Simulation summary

ωB97M-V/SMD//B3LYP-D4 run on intermediate in the aqueous cleavage of the Si-F bond of Si(OH)3-F by OH⁻, 1 further explicit water, etchant at 1 mol/L, associative path; at this point: adduct finished: Si-F Wiberg bond order (bond to the leaving group) = 0.45, intrinsic atomic orbital charge on the central Si = 1.90 e, intrinsic atomic orbital charge on the leaving F = -0.68 e